SnGe2SeTe2 [P3m1] (biaxial ε∥ = +0.75%, (0001) plane) was studied in PET-OMAD-S (machine-learned potential), where its energy relative to the unstrained cell equals 0.566 meV/atom and its mean in-plane stress, positive in tension equals 0.481 GPa.
Within DFT-PBEsol, hexagonal potassium antimonide (biaxially strained by +2% in the (0001) plane, cell otherwise fixed) is found to have an energy relative to the unstrained cell of 3.446 meV/atom and a mean in-plane stress, positive in tension of 0.646 GPa.
rock-salt TiN [Fm-3m] (+2% biaxial strain in the (110) plane) was studied in GFN1-xTB (tight binding), where its energy relative to the unstrained cell equals 9.526 meV/atom and its mean in-plane stress, positive in tension equals 7.444 GPa.
Within PET-OMat-S (machine-learned potential), Fe6Co [C2/m] (biaxial ε∥ = +1.6%, (001) plane) is found to have an energy relative to the unstrained cell of 5.690 meV/atom and a mean in-plane stress, positive in tension of 4.915 GPa.